transition-state theory on r2SCAN+rVV10 gives the reaction SiH2Br2(g) → SiH2Br* + Br* (dissociative adsorption) at the two atoms of one dimer (bare Ge and bare Ge) on otherwise H-covered Ge(001)-2×1 (2.56 nm² cell) (remark: this method missed its lab check on barriers; a barrierless path may exist) a log10 of the number of barrier crossings per second per free site from the gas at 1 Torr, 300 °C of 2.6, a log10 of the number of barrier crossings per second per free site from the gas at 1 Torr, 400 °C of 2.3, a log10 of the number of barrier crossings per second per free site from the gas at 1 Torr, 500 °C of 2.1, a log k (base 10, s⁻¹) referenced to the adsorbed state, T = 300 °C of 10.5, a log k (base 10, s⁻¹) referenced to the adsorbed state, T = 400 °C of 10.6 and a log k (base 10, s⁻¹) referenced to the adsorbed state, T = 500 °C of 10.8.
transition-state theory on r2SCAN+rVV10 gives the reaction O-H* + BF3 → O-BF2* + HF (first ligand exchange) on α-cristobalite SiO2(101) surface with 4.9 single silanol groups/nm² (calculated in a cell of 1.63 square nanometers) (remark: this method missed its lab check on barriers) a log10 of the number of barrier crossings per second per free site from the gas at 1 Torr and 100 °C of 1.2, a log10 of the number of barrier crossings per second per free site from the gas at 1 Torr and 200 °C of 1.0, a log10 of the number of barrier crossings per second per free site from the gas at 1 Torr and 300 °C of 0.9, a log10 of the number of barrier crossings per second per free site from the gas at 1 Torr and 400 °C of 0.8, a decadic logarithm of the unimolecular rate constant (s⁻¹) for reaction of the adsorbed complex at 100 °C of 4.3 and a decadic logarithm of the unimolecular rate constant (s⁻¹) for reaction of the adsorbed complex at 200 °C of 5.9.
transition-state theory on r2SCAN+rVV10 gives the etch step Br2(g) → Br (held as an anion, near the surface but with no covalent bond to it) + Br (on a further Si and a further Si), with the surface's Si-Si parted (the first reaction of Br2 near the Si-Si back bond of (*Si)2(*SiH)SiBr) on H-Si(100) surface (2×1, 1 H on each dimer atom) (computational cell spanning 1.18 nm² in the surface plane) (remark: this method missed its lab check on barriers; another bond may react more easily) a decadic logarithm of the barrier-crossing frequency per vacant site in s⁻¹ from the gas at 1 Torr and 25 °C of 0.6, a decadic logarithm of the barrier-crossing frequency per vacant site in s⁻¹ from the gas at 1 Torr and 250 °C of 1.0, a decadic logarithm of the barrier-crossing frequency per vacant site in s⁻¹ from the gas at 1 Torr and 600 °C of 1.4, a decadic logarithm of the barrier-crossing rate constant in s⁻¹ from the adsorbed state at 25 °C of 5.5, a decadic logarithm of the barrier-crossing rate constant in s⁻¹ from the adsorbed state at 250 °C of 8.2 and a decadic logarithm of the barrier-crossing rate constant in s⁻¹ from the adsorbed state at 600 °C of 9.6.
transition-state theory on HSE06-D3(BJ)//r2SCAN+rVV10 predicts that the reaction Ga(CH3)3(g) + H* → Ga(CH3)2* + CH4(g) (exchange with a surface group; the two bonds swap partners) at a surface Sn atom next to Ge on H-covered Ge(001)-2×1 (2.56 nm² cell) (remark: not checked against measurements) has a log10 of the number of barrier crossings per second per free site from the gas at 1 Torr, 300 °C of -1.9, a log10 of the number of barrier crossings per second per free site from the gas at 1 Torr, 400 °C of -1.5, a log10 of the number of barrier crossings per second per free site from the gas at 1 Torr, 500 °C of -1.3, a log k (base 10, s⁻¹) referenced to the adsorbed state, T = 300 °C of 5.2, a log k (base 10, s⁻¹) referenced to the adsorbed state, T = 400 °C of 6.3 and a log k (base 10, s⁻¹) referenced to the adsorbed state, T = 500 °C of 7.1.
transition-state theory on r2SCAN+rVV10 predicts that the etch step CH2F2(g) → CH2 (on 1 Si) + 2 F (each on 1 Si) (CH2F2 breaking its C-F bond) on clean 4H-SiC(11-20) (simulation cell with a 1.07 nm² cross-section parallel to the surface) (remark: not checked against measurements; a lower path may exist; a spin crossing wasn't calculated; its electronic state is in doubt) has a common logarithm of the reaction frequency per free site in s⁻¹ at 250 °C, gas supplied at 1 Torr of 4.2, a common logarithm of the reaction frequency per free site in s⁻¹ at 600 °C, gas supplied at 1 Torr of 3.7, a common logarithm of the elementary-step rate constant in s⁻¹ at 25 °C, referenced to the adsorbed state of 7.0, a common logarithm of the elementary-step rate constant in s⁻¹ at 250 °C, referenced to the adsorbed state of 9.7 and a common logarithm of the elementary-step rate constant in s⁻¹ at 600 °C, referenced to the adsorbed state of 11.2.
transition-state theory on HSE06-D3(BJ)//r2SCAN+rVV10 with a ωB97M-V cluster correction gives the etch step (*N)2(*NH)SiF + FNO(g) → (*N)2SiF2 + *NH(NO) (FNO breaking the Si-N back bond (to *NH)) on β-Si3N4(0001) with 6.0 F and 6.0 NH per nm² (1.50 nm² cell) (remark: r2SCAN+rVV10 missed its lab check on barriers; a lower path may exist; this method's largest rise lies between other states) a decadic logarithm of the barrier-crossing frequency per vacant site in s⁻¹ from the gas at 1 Torr and 25 °C of -17.1, a decadic logarithm of the barrier-crossing frequency per vacant site in s⁻¹ from the gas at 1 Torr and 250 °C of -9.7, a decadic logarithm of the barrier-crossing frequency per vacant site in s⁻¹ from the gas at 1 Torr and 600 °C of -5.6, a decadic logarithm of the barrier-crossing rate constant in s⁻¹ from the adsorbed state at 25 °C of -10.3, a decadic logarithm of the barrier-crossing rate constant in s⁻¹ from the adsorbed state at 250 °C of -1.5 and a decadic logarithm of the barrier-crossing rate constant in s⁻¹ from the adsorbed state at 600 °C of 3.1.
transition-state theory on HSE06-D3(BJ)//r2SCAN+rVV10 predicts that the reaction H2O(g) + CH3* → OH* + CH4(g) (exchange with a surface group; the molecule's H atom bonds to the surface group's C atom, and the rest of the molecule stays on the surface) at a surface In atom on otherwise clean InN(10-10) (a neighbouring N bears H, 1.61 nm² cell) (remark: not checked against measurements) has a log10 of the number of barrier crossings per second per free site from the gas at 1 Torr, 400 °C of 2.2, a log10 of the number of barrier crossings per second per free site from the gas at 1 Torr, 550 °C of 2.3, a log10 of the number of barrier crossings per second per free site from the gas at 1 Torr, 700 °C of 2.4, a log k (base 10, s⁻¹) referenced to the adsorbed state, T = 400 °C of 6.7, a log k (base 10, s⁻¹) referenced to the adsorbed state, T = 550 °C of 7.9 and a log k (base 10, s⁻¹) referenced to the adsorbed state, T = 700 °C of 8.6.
transition-state theory on r2SCAN+rVV10 predicts that the etch step (*C)2CH2 + H(g) → (*C)CH3 + *C• (H• breaking the C-C back bond; once the site has reacted with 1 H2) on dimerized diamond(100)-(2×1) surface with a full monolayer of H, one per dimer atom (simulation cell with a 1.01 nm² cross-section parallel to the surface) (remark: this method missed its lab check on barriers; semilocal DFT tends to lower or remove radicals' barriers) has a common logarithm of the reaction frequency per free site in s⁻¹ at 25 °C, gas supplied at 1 Torr of -17.7, a common logarithm of the reaction frequency per free site in s⁻¹ at 250 °C, gas supplied at 1 Torr of -7.9 and a common logarithm of the reaction frequency per free site in s⁻¹ at 600 °C, gas supplied at 1 Torr of -2.8.